| Crystal | Space group | Method | Formation energy per atom [eV per atom] |
|---|---|---|---|
| orthorhombic Ca2Mg2Zn | Cmc2_1 | r2SCAN | -0.13 |
| triclinic C4H8Li2N8O10 | P-1 | r²SCAN+rVV10 | -0.53 |
| tetragonal Au4ZnBi | P4/mmm | r2SCAN | 0.00 |
| monoclinic BaIrSn | C2/m | r2SCAN | -0.56 |